Computed values

OH-terminated amorphous HfO2 (6.7 OH nm⁻²), reaction O-[C8H11O2Si]* + HfCp(NMe2)3 → O-Hf(C5H5)(NMe2)2* + [C8H11O2Si]NMe2* (HfCp(NMe2)3 = (cyclopentadienyl)tris(dimethylamido)hafnium) at a full inhibitor layer of trimethoxy(phenyl)silane (bound by SiPh(OMe)3 + H* → SiC8H11O2* + CH4O; 2.5 per nm²), less one molecule per cell,, 10 Pa gas pressure, 1.19 nm² cell
functional: transition-state theory on rev-vdW-DF2//r²SCAN+rVV10
remark: not checked against measurements; an unconfirmed saddle; one patch of a glass that a learned potential made; other bonds change too; the reference layer relaxed to a lower form; with estimated vibrations
common logarithm of the forward reaction rate coefficient (per second, from the adsorbed state) at 250 °C: -10.1